DFT results

| Compound | Case | Functional | Remark | Gibbs free energy of intermediate 7 (adduct) relative to the separated reactants at 25 °C [kJ mol⁻¹] | Gibbs free energy of TS7 relative to separated reactants (Si–N cleavage, 25 °C) [kJ mol⁻¹] | Product-complex free energy at 25 °C, referenced to the free reactants [kJ mol⁻¹] |
|---|---|---|---|---|---|---|
| the aqueous cleavage of the Si-N bond of SiF2-NH in the ring SiF2NH(SiH2NH)2 (a cluster model of silicon nitride) by water (helped by H3PO4) | 3 further explicit waters, etchant at 1 mol/L, associative path | PBE0-D3(BJ)/SMD//B3LYP-D4 | this method missed its lab check | 21.6 | 28.0 | -32.9 |